First-principles data

Formula; Space group; System; Method; Remark; Result; expt.
cubic GaN(110); -; 7.9 Å film; DFT (PBEsol); -; ionization potential (IP) 5.80 eV; "GaN (P63mc): ionisation energy 7.5 eV (p-type; sum of electron affinity and band gap)"
ordered Cd₀.₅Zn₀.₅S; P3m1; -; DFT (PBE); -; mean atomic volume 23.2 Å3/atom; -
HfZr3Si3Ge; Pm; -; r2SCAN meta-GGA; -; mean density of states in a window of roughly ±0.4 eV centred on E_F 0.281 states/eV per atom; -
Sn₄S₃O₅; P1; -; DFT (PBE); doubtful: the gap is so narrow that the bands may be inverted; harmonic mean of the directional hole effective masses 2.368 mₑ; -
HfSe₂ (hafnium selenide); -; vanadium substitutional on Hf in a sheet, 1 in 12; DFT (PBEsol); -; "cell length a 3.669 Å; thickness excluding van der Waals radii 3.192 Å; mean dopant-site bond length (CN = 6) 2.551 Å; relative change in area per atom -2.263 %"; -
W₂MoS₅Te; Cm; -; GLLB-SC; doubtful; average electron effective mass 0.62 mₑ; -
MnS; R-3m; Fe substituting for Mn, 1 in 14; DFT (PBEsol); -; "net spin magnetic moment per cell 1 μB; largest atomic spin magnetic moment 3.925 μB"; -
WVO₄ (tungsten vanadium oxide); Cmmm; (010)-oriented surface, 10.3 Å film; WC; -; "mean density of states in a window of roughly ±0.2 eV centred on E_F 0.519 states/eV per atom; near-E_F spin polarization 44.86 %; largest atomic spin magnetic moment 1.802 μB"; -